First-principles data

PBEsol ΔSCF on r2SCAN+rVV10 geometries predicts that a surface As atom (bonded to 2 Ga and In, and to Si of the adsorbate; 0.5 Å below the adsorbate-free surface's top heavy atom) beside reacted SiCl4 (split into Cl3Si (on As) and Cl (on Ga)) on bare In0.5Ga0.5As(110) (coverage 0.69 per nm²) (remark: its lab check passed, but had no case like this; the alloy is an ordered stand-in; its calibration, in a metal, may not carry over; other products may be lower) has an As 3d5/2 core-level binding energy (CLBE, from the surface's pre-adsorption vacuum level, aligned to one measured peak) of 46.15 eV.
PBEsol ΔSCF on r2SCAN+rVV10 geometries predicts that a surface As atom (bonded to 3 Ga, and to Zr of the adsorbate; 0.2 Å below the adsorbate-free surface's top heavy atom; one of 2 alike) beside intact adsorbed ZrCl4 on bare GaAs(110) (coverage 0.74 per nm²) (remark: its lab check passed, but had no case like this; its calibration, in a metal, may not carry over) has an As 3d5/2 core-level binding energy (CLBE, from the surface's pre-adsorption vacuum level, aligned to one measured peak) of 45.66 eV.